{"formula": "surface reaction Rh(hfac)(CO)2* -> Rh(hfac)(CO)* + CO* over the (111) facet of Rh precovered with 10.2 Si per nm²", "case": "1.57 nm² cell, hfac: hexafluoroacetylacetonate", "xc": "rev-vdW-DF2", "remark": "this method missed its lab check on clean surfaces' barriers; the barrier may be too high, as the path starts above the reactants' lowest state", "transition-state energy referenced to the vapor-phase reactant [eV]": -1.79}
{"formula": "reaction Ru(chd)(CO)3* → Ru(cyclo[CH2CHCHCHCHCH])(CO)3* + H* on Ru(10-15) precovered with 11.8 H per nm²", "case": "1.69 nm² cell, chd: 1,3-cyclohexadiene", "xc": "r2SCAN+rVV10//rev-vdW-DF2", "remark": "the same calculation in rev-vdW-DF2 missed its lab check on clean surfaces' barriers", "transition-state energy referenced to the vapor-phase reactant [eV]": -2.22}
{"formula": "reaction chd* → cyclo[CH2CHCHCHCHCH]* + H* on Mo(110) precovered with 2.3 (EtCp) per nm²", "case": "1.75 nm² cell, chd: 1,3-cyclohexadiene", "xc": "optB88-vdW//rev-vdW-DF2", "remark": "the same calculation in rev-vdW-DF2 missed its lab check on clean surfaces' barriers; any barrier to entering the layer is left out", "transition-state energy referenced to the vapor-phase reactant [eV]": -0.72}